N12-SX run on SrCuSeF(100) surface (space group P4/nmm), slab thickness = 8.0 Å finished: electron affinity = 2.0 eV